Relaxed structures from a DFT study of an O vacancy near the interface of SiO2 on the polar faces of Al0.25Ga0.75N

They can include metastable forms and reference structures, such as a clean host or a free molecule. Learned potentials proposed many of the starting structures, and made any amorphous part.

A periodic cell (Al20Ga59H6N75O72Si33, charge +1, net moment 1 μB), relaxed in HSE06:
265
Lattice="11.4786 0 0 -0.4415 11.4701 0 0.8757 -0.6175 24.9292" pbc="T T T"
N 8.48 7.162 0.478
N 2.273 8.826 0.49
N 4.6 11.05 0.596
N 9.383 4.148 0.696
N 3.271 5.705 0.74
N 0.143 6.435 0.722
N 5.401 7.924 0.703
N 6.217 4.887 0.766
N 7.764 10.308 0.842
N 1.859 0.408 0.884
N 10.349 1.126 0.938
N 7.201 1.896 0.878
N 1.011 3.386 0.86
N 10.733 9.558 0.856
N 4.109 2.688 0.973
Ga 8.009 5.401 1.249
Ga 10.273 7.705 1.228
Ga 4.074 9.291 1.23
Ga 6.774 0.075 1.344
Ga 3.722 0.841 1.317
Ga 11.132 4.689 1.345
Ga 1.898 7.019 1.288
Ga 7.204 8.5 1.295
Al 1.024 10.064 1.302
Ga 8.987 2.385 1.407
Ga 2.762 3.965 1.439
Al 4.995 6.165 1.388
Al 9.462 10.848 1.437
Al 0.569 1.649 1.464
Ga 5.886 3.161 1.51
N 8.009 5.451 3.241
N 10.25 7.722 3.21
N 7.133 8.485 3.245
N 4.078 9.229 3.225
N 1.073 9.987 3.216
N 6.746 0.091 3.297
N 3.699 0.857 3.292
N 0.601 1.648 3.328
N 11.145 4.692 3.289
N 4.977 6.219 3.288
N 1.946 7.014 3.268
N 9.416 10.796 3.311
N 8.945 2.407 3.352
N 5.882 3.206 3.421
N 2.78 3.999 3.371
Ga 1.924 0.333 3.876
Ga 10.296 1.127 3.915
Ga 4.094 2.657 3.944
Ga 1.004 3.442 3.946
Ga 9.366 4.213 3.912
Al 6.294 4.977 3.915
Al 3.231 5.75 3.912
Ga 0.136 6.484 3.868
Ga 8.486 7.227 3.873
Al 5.397 7.993 3.853
Al 2.356 8.762 3.882
Ga 10.752 9.502 3.856
Ga 7.628 10.274 3.896
Ga 4.546 11.024 3.909
Ga 7.181 1.873 3.963
N 1.91 0.352 5.828
N 6.294 4.979 5.816
N 3.193 5.761 5.817
N 0.155 6.461 5.845
N 8.492 7.262 5.823
N 5.385 8.042 5.763
N 2.37 8.748 5.812
N 10.74 9.522 5.811
N 10.287 1.127 5.853
N 7.157 1.849 5.906
N 4.083 2.658 5.887
N 0.968 3.457 5.879
N 9.416 4.226 5.86
N 7.584 10.319 5.853
N 4.563 11.019 5.875
Ga 8.951 2.414 6.43
Al 11.155 4.709 6.442
Al 1.891 6.995 6.414
Ga 10.269 7.745 6.433
Al 4.11 9.267 6.432
Ga 1.024 10.043 6.437
Ga 9.386 10.797 6.411
Al 6.727 0.091 6.463
Ga 3.675 0.852 6.47
Ga 0.584 1.638 6.451
Ga 5.859 3.194 6.477
Ga 2.753 3.961 6.456
Ga 8.059 5.483 6.476
Ga 4.973 6.266 6.462
Ga 7.147 8.519 6.469
N 11.151 4.687 8.332
N 1.888 6.984 8.328
N 4.141 9.248 8.346
N 9.375 10.796 8.348
N 6.711 0.115 8.362
N 3.648 0.901 8.43
N 0.612 1.607 8.399
N 8.943 2.41 8.356
N 2.784 3.918 8.406
N 8.018 5.478 8.423
N 5.013 6.275 8.446
N 10.237 7.768 8.381
N 7.107 8.499 8.436
N 1.024 10.111 8.42
N 5.826 3.242 8.463
Ga 10.274 1.121 8.929
Ga 0.08 6.477 8.939
Ga 2.358 8.781 8.898
Al 1.926 0.406 8.994
Ga 7.187 1.899 8.964
Al 4.075 2.671 8.97
Ga 0.993 3.417 9.028
Ga 9.376 4.195 8.99
Al 6.3 5.015 9.025
Ga 3.237 5.7 8.994
Ga 10.695 9.547 8.981
Ga 7.604 10.299 8.98
Ga 4.519 11.045 9.037
Ga 8.478 7.262 9.089
Al 5.396 8.028 9.105
N 10.256 1.148 10.831
N 1.942 0.416 10.939
N 7.214 1.922 10.947
N 4.085 2.691 10.861
N 9.373 4.146 10.903
N 0.123 6.501 10.876
N 2.309 8.744 10.872
N 7.622 10.325 10.906
N 0.961 3.347 10.983
N 6.299 5.018 10.961
N 3.155 5.74 10.97
N 8.502 7.275 11.045
N 10.707 9.591 10.963
N 4.49 10.992 11.009
N 5.337 8.072 11.069
Ga 5.862 3.204 11.233
Al 1.842 6.989 11.158
Ga 1.019 10.086 11.255
Ga 6.716 0.123 11.531
Al 0.51 1.571 11.499
Al 8.985 2.404 11.499
Ga 11.135 4.69 11.531
Ga 9.364 10.867 11.476
Ga 3.741 0.93 11.6
Ga 8.109 5.446 11.645
Ga 2.721 3.918 11.655
Ga 4.93 6.244 11.673
Ga 10.299 7.768 11.713
Ga 7.175 8.571 11.67
Al 3.964 9.276 11.695
O 11.702 0.97 13.105
O 9.296 2.186 13.181
H 2.787 3.811 13.184
H 10.547 7.958 13.216
O 6.934 0.101 13.32
O 4.415 1.269 13.319
O 11.084 5.089 13.283
O 3.197 9.225 13.292
O 8.384 5.227 13.419
O 4.857 5.976 13.458
O 7.375 9.027 13.452
O 9.066 11.073 13.618
Si 10.279 1.11 13.845
Si 7.481 10.524 14.012
Si 9.787 5.246 14.213
Si 4.738 1.968 14.678
O 5.994 3.049 14.776
Si 3.367 9.099 14.899
Si 4.35 6.118 14.959
O 9.882 6.663 15.024
O 4.467 10.25 15.203
O 9.854 4.077 15.343
O 3.092 5.104 15.252
O 3.858 7.623 15.272
O 10.56 1.494 15.371
O 3.416 2.487 15.394
O 0.932 3.41 15.489
O 7.06 10.677 15.592
Si 2.469 3.735 15.847
Si 10.903 2.995 15.905
O 2.093 9.374 15.876
O 5.65 1.142 16.015
O 5.548 5.841 16.03
Si 8.854 7.233 16.13
Si 5.56 10.921 16.131
Si 6.542 2.666 16.284
O 9.063 8.837 16.334
O 8.026 2.388 16.79
O 11.297 10.007 16.911
Si 1.278 9.392 17.281
O 5.89 3.652 17.363
O 2.509 3.775 17.437
Si 9.788 9.753 17.435
O 10.574 2.884 17.488
Si 5.693 5.285 17.533
O 9.281 6.5 17.529
O 5.29 10.484 17.622
O 9.331 -0.413 17.82
Si 9.06 2.821 18.047
O 1.188 7.919 18.01
O 4.337 5.514 18.346
O 1.943 10.435 18.35
O 6.873 5.978 18.384
O 8.688 4.216 18.724
Si 3.094 4.549 18.706
Si 8.458 5.808 18.718
O 9.943 9.012 18.865
Si 8.705 0.135 19.238
O 8.897 1.728 19.203
O 1.952 5.549 19.222
Si 5.21 10.91 19.191
O 4.759 0.8 19.273
Si 1.459 7.075 19.398
O 7.171 -0.192 19.508
O 3.644 3.375 19.655
Si 1.996 -0.409 19.806
O 2.288 1.176 19.903
O 4.68 9.586 19.966
Si 3.771 1.83 20.084
O 8.942 6.453 20.119
O 2.619 7.889 20.168
O 11.526 10.681 20.175
O 11.592 6.849 20.282
Si 10.174 9.824 20.253
O 9.032 10.927 20.478
Si 3.42 9.101 20.87
Si 10.167 7.059 21.003
O 2.467 10.402 20.957
O 10.091 8.646 21.322
O 4.393 1.957 21.557
O 5.786 -0.241 22.121
O 3.704 8.64 22.395
O 10.007 6.384 22.491
Si 5.251 1.167 22.65
O 6.186 8.618 23.177
O 5.339 4.17 23.253
O 11.458 4.291 23.303
O 1.549 7.302 23.279
O 6.442 1.928 23.439
O 10.2 1.919 23.387
O 8.764 4.094 23.407
O 2.751 4.688 23.356
O 7.378 6.239 23.414
O 1.535 0.866 23.518
Ga 6.011 10.351 23.544
O 8.194 -0.583 23.581
O 4.677 6.589 23.571
O 8.763 8.309 23.561
Si 2.679 8.366 23.631
O 10.328 10.343 23.627
Ga 1.195 5.557 23.699
Si 8.938 6.719 23.661
O 1.976 9.847 23.713
O 4.112 0.643 23.755
Si 10.197 3.459 23.809
Ga 7.007 3.717 23.752
Ga 11.265 0.586 23.886
Si 4.197 5.061 23.868
Si 6.14 7.221 23.859
Si 8.859 9.837 24
Si 2.7 -0.068 24.052
H 8.03 1.257 24.783
H 1.919 2.748 24.766
H 11.559 9.047 24.766
H 5.082 2.118 24.891

A periodic cell (Al20Ga59H6N75O72Si33), relaxed in HSE06:
265
Lattice="11.4786 0 0 -0.4415 11.4701 0 0.8757 -0.6175 24.9292" pbc="T T T"
N 2.301 8.839 0.45
N 8.492 7.18 0.498
N 4.622 11.062 0.597
N 9.4 4.157 0.692
N 6.237 4.891 0.75
N 3.295 5.716 0.723
N 0.16 6.444 0.71
N 5.421 7.931 0.693
N 1.877 0.41 0.879
N 10.369 1.135 0.94
N 7.221 1.903 0.878
N 1.032 3.391 0.858
N 10.754 9.561 0.851
N 7.78 10.321 0.856
N 4.131 2.692 0.96
Ga 10.292 7.71 1.237
Ga 4.092 9.298 1.219
Ga 3.742 0.845 1.317
Ga 11.153 4.698 1.342
Ga 8.026 5.407 1.254
Ga 1.92 7.032 1.267
Ga 7.216 8.511 1.312
Al 1.052 10.06 1.284
Ga 6.789 0.084 1.358
Ga 9.008 2.393 1.412
Ga 2.786 3.973 1.428
Al 5.018 6.172 1.379
Al 9.485 10.854 1.438
Al 0.59 1.653 1.465
Ga 5.905 3.17 1.506
N 8.031 5.448 3.243
N 10.271 7.717 3.214
N 4.104 9.225 3.222
N 1.1 9.98 3.203
N 6.77 0.087 3.307
N 3.724 0.853 3.29
N 0.624 1.643 3.327
N 11.166 4.69 3.287
N 5.003 6.217 3.279
N 1.969 7.01 3.255
N 7.156 8.482 3.259
N 9.441 10.792 3.311
N 8.97 2.405 3.354
N 5.905 3.205 3.417
N 2.805 3.997 3.362
Ga 1.948 0.325 3.875
Ga 10.32 1.121 3.925
Ga 4.118 2.654 3.947
Ga 1.028 3.437 3.945
Ga 9.388 4.21 3.924
Al 6.317 4.974 3.921
Al 3.259 5.747 3.908
Ga 0.162 6.48 3.874
Ga 8.509 7.22 3.893
Al 5.421 7.986 3.864
Al 2.382 8.755 3.88
Ga 10.778 9.497 3.857
Ga 7.657 10.271 3.913
Ga 4.57 11.018 3.918
Ga 7.206 1.872 3.969
N 1.933 0.336 5.822
N 6.321 4.97 5.817
N 3.229 5.75 5.811
N 0.181 6.448 5.849
N 8.517 7.242 5.845
N 5.412 8.022 5.775
N 2.4 8.732 5.806
N 10.767 9.506 5.804
N 10.312 1.109 5.859
N 7.185 1.837 5.903
N 4.109 2.645 5.887
N 0.992 3.442 5.876
N 9.437 4.213 5.87
N 7.618 10.304 5.87
N 4.592 11.005 5.884
Ga 8.977 2.396 6.449
Al 1.924 6.976 6.417
Al 4.139 9.248 6.44
Ga 1.048 10.023 6.439
Ga 9.426 10.777 6.44
Al 6.762 0.083 6.477
Ga 3.694 0.838 6.475
Ga 0.608 1.621 6.46
Ga 5.891 3.184 6.487
Ga 2.777 3.954 6.455
Al 11.178 4.692 6.45
Ga 8.075 5.461 6.514
Ga 5.007 6.244 6.497
Ga 10.296 7.739 6.454
Ga 7.171 8.502 6.494
N 11.178 4.659 8.335
N 1.927 6.95 8.32
N 6.757 0.101 8.372
N 3.664 0.877 8.438
N 0.637 1.574 8.402
N 8.972 2.382 8.366
N 5.858 3.223 8.442
N 2.807 3.91 8.394
N 10.266 7.761 8.4
N 4.174 9.22 8.353
N 1.054 10.077 8.4
N 9.432 10.76 8.375
N 8.029 5.437 8.466
N 5.056 6.24 8.49
N 7.13 8.473 8.46
Al 4.114 2.673 8.945
Ga 0.111 6.456 8.926
Ga 2.376 8.754 8.897
Al 1.931 0.352 9.008
Ga 10.298 1.096 8.959
Ga 7.205 1.905 9.015
Ga 1.027 3.383 9.032
Ga 9.407 4.159 9.014
Ga 3.276 5.676 9.027
Ga 7.654 10.275 8.995
Ga 4.563 11.024 9.001
Al 6.315 4.947 9.135
Ga 8.507 7.229 9.109
Al 5.419 7.999 9.146
Ga 10.765 9.527 9.064
N 4.084 2.704 10.795
N 0.151 6.482 10.847
N 2.352 8.679 10.829
N 10.288 1.108 10.86
N 9.424 4.101 10.926
N 7.685 10.286 10.912
N 1.953 0.358 10.952
N 7.259 1.91 10.954
N 0.986 3.298 10.982
N 3.202 5.712 11.015
N 4.522 11.005 10.997
N 6.304 4.932 11.089
Al 1.872 6.943 11.147
N 8.527 7.227 11.055
N 5.337 8.074 11.134
N 10.81 9.566 11.063
Ga 3.747 0.95 11.358
Ga 6.785 0.118 11.507
Al 0.531 1.523 11.535
Al 9.02 2.361 11.547
Ga 11.189 4.669 11.505
Ga 1.156 10.024 11.545
Ga 9.423 10.827 11.534
Ga 5.836 3.086 11.598
Ga 2.744 3.879 11.66
Ga 8.144 5.391 11.674
Ga 10.328 7.726 11.736
Ga 7.212 8.539 11.681
Al 3.93 9.316 11.65
Ga 4.971 6.216 11.802
O 11.717 0.897 13.14
O 5.239 2.146 13.097
O 2.685 9.674 13.096
O 9.351 2.134 13.234
H 2.779 3.799 13.187
O 11.317 5.196 13.228
O 6.923 -0.075 13.271
H 10.535 7.855 13.254
O 8.618 5.171 13.411
O 7.519 8.921 13.446
O 4.994 6.105 13.636
O 9.069 11.047 13.733
Si 10.32 1.072 13.947
Si 7.482 10.414 14.03
Si 10.034 5.213 14.182
Si 5.361 2.436 14.688
Si 3.01 9.358 14.71
O 6.518 3.588 14.824
O 3.445 7.82 14.779
O 4.268 10.322 14.925
Si 4.221 6.418 15.014
O 3.862 2.841 15.166
O 10.231 3.992 15.211
O 9.945 6.514 15.165
O 3.043 5.322 15.292
O 10.709 1.466 15.465
O 6.879 10.478 15.538
O 5.767 1.166 15.603
O 1.239 3.263 15.665
Si 2.763 3.812 15.828
O 1.815 9.55 15.785
Si 5.377 11.048 15.853
Si 11.154 2.955 16
Si 7.318 4.241 16.095
Si 8.81 6.521 16.312
O 5.175 6.576 16.363
O 8.552 8.143 16.598
O 10.855 9.562 16.641
O 8.259 3.082 16.753
Si 0.918 9.379 17.142
O 6.101 4.321 17.193
O 4.914 10.658 17.346
O 3.026 3.814 17.401
Si 9.418 9.286 17.368
O 10.728 3.05 17.573
O 8.565 10.648 17.633
Si 5.665 5.773 17.722
O 9.473 6.056 17.732
O 1.084 7.941 17.92
Si 9.172 2.954 18.087
O 1.373 10.549 18.194
O 6.989 6.275 18.567
O 8.98 1.535 18.812
Si 3.163 4.624 18.764
O 4.441 5.628 18.751
Si 5.395 -0.405 18.906
Si 8.489 0.013 18.943
O 9.871 8.862 18.871
O 1.865 5.562 18.973
Si 8.492 5.713 18.973
O 4.495 0.929 19.124
O 8.67 4.103 19.143
O 6.916 -0.005 19.186
Si 1.419 7.083 19.278
Si 1.668 -0.372 19.726
O 3.381 3.443 19.83
O 4.473 9.773 19.783
O 2.093 1.174 19.941
O 2.664 7.823 19.987
Si 3.569 1.863 20.083
Si 9.955 9.821 20.183
O 11.182 10.861 20.17
O 8.987 6.457 20.308
O 11.638 6.91 20.306
O 8.656 10.757 20.26
Si 3.292 9.13 20.697
O 2.14 10.26 20.759
Si 10.239 7.128 21.08
O 10.068 8.717 21.338
O 4.306 1.885 21.518
O 5.792 -0.241 22.101
O 3.642 8.687 22.229
Si 5.233 1.166 22.602
O 10.131 6.477 22.595
O 5.367 4.223 23.223
O 1.58 7.309 23.247
O 6.149 8.643 23.176
O 11.485 4.28 23.297
O 10.208 1.922 23.391
O 6.42 1.955 23.379
O 8.785 4.107 23.393
O 2.766 4.706 23.351
O 7.408 6.265 23.403
O 1.551 0.876 23.522
Si 2.714 8.385 23.545
Ga 6.022 10.382 23.533
O 8.207 -0.558 23.59
O 4.679 6.626 23.552
O 8.732 8.336 23.579
O 10.338 10.351 23.65
Ga 7.021 3.724 23.727
Ga 1.202 5.573 23.684
Si 8.964 6.753 23.687
O 2.013 9.863 23.682
O 4.13 0.649 23.751
Si 10.213 3.465 23.804
Si 4.213 5.088 23.85
Si 6.157 7.241 23.846
Ga 11.283 0.595 23.888
Si 8.865 9.859 24.018
Si 2.719 -0.058 24.051
H 8.06 1.254 24.784
H 1.935 2.752 24.764
H 11.576 9.043 24.762
H 5.106 2.11 24.877
